{"formula": "Hf3N4 (hafnium nitride)", "sg": "Cmcm", "xc": "DFT (r2SCAN)", "ρ [g/cc]": 11.82, "atomization energy per atom [eV/atom]": 7.32, "observed": "Hf3N4 (cubic (c-Hf3N4), I-43d): density 13.06 g/cm³"}
{"formula": "LiGe3SbTe5", "sg": "R3m", "xc": "AMSET without the carriers' screening of phonons (r²SCAN's bands fitted to HSE06's, with spin-orbit coupling)", "μe (AMSET, 600 K) [cm2/V·s]": 59, "maximum n-type power factor at 600 K (AMSET) [μW/(cm K²)]": 7.2, "AMSET-predicted Seebeck coefficient α at 600 K for 10¹⁹ cm⁻³ electron doping [μV K⁻¹]": -231, "peak dimensionless figure of merit for electron carriers at 600 K with an assumed phonon thermal conductivity κph": 0.26, "μe (AMSET, 600 K, second-best axis) [cm2/V·s]": 86, "Fröhlich scattering rate for electrons in the pristine material at 600 K [per ps]": 54.7}
{"formula": "CdGaSbTe", "sg": "R3m", "xc": "r²SCAN+rVV10", "theoretical band gap [eV]": 0.29}
{"formula": "MgHfO3 (magnesium hafnium oxide)", "sg": "R3c", "xc": "hybrid DFT (HSE06)", "theoretical band gap [eV]": 6.97}